Computed values

With SevenNet-0 (machine-learned potential), we obtain for monoclinic K₄AgAuBi₂ (space group C2/m, No. 12) (under biaxial strain of -0.5% in the (100) plane) an atomic volume of 35.8 Å³ per atom.

Calculations on hexagonal ZrCrNi₂B₂ (space group P6̄2m, No. 189) with GGA-PBE yield an atomic volume of 10.8 Å³ per atom.

Calculations on Si2GeC (space group Cm) (at 8 GPa) with PET-OMat-S (machine-learned potential) yield an atomic volume of 14.4 Å³ per atom.

Calculations on hexagonal B₆N₅Sb (space group P6̄2m, No. 189) with GFN1-xTB (tight binding) yield an atomic volume of 10.2 Å³ per atom.